Computed values

1. cubic ZrIrCuAl (space group F-43m): mBEEF formation energy per atom -0.73 eV atom⁻¹
2. tetragonal Hg2GeTe4 (space group I-42m): rev-vdW-DF2 volume 35.6 A^3/atom
3. monoclinic Ca3La3As2PS3 (space group Cm): PBEsol hole conductivity effective mass (directional harmonic mean) 0.573 m0, G_VRH 38.03 GPa, E_Hill 94.61 GPa, maximum phonon frequency at Γ (simulation cell) 247.7 cm^-1, mixing energy relative to CaLaAsS and CaLaPS in the R3m structure 0.959 meV/atom, Voigt-Reuss-Hill Poisson ratio ν_VRH 0.244
4. hexagonal LaIrZn (space group P-6m2): r2SCAN (remark: doubtful) Fermi velocity averaged over the Fermi surface 3.779 10⁵ m/s